Computed values

Ge₃Si₁₁ in Imm2, +3% uniaxial strain parallel to [100]; SevenNet-0 (machine-learned potential); mean atomic volume: 21.3 Å3/atom
IrCoAl₂ in P2₁; PBEsol; mean atomic volume: 13.0 Å3/atom